First-principles data

[DFT (PBE)] cubic perovskite barium ruthenium trioxide: density of states at the Fermi level = 0.420 states/eV per atom, spin polarisation near the Fermi level = -6.30 %, largest spin moment on one atom = 1.478 μB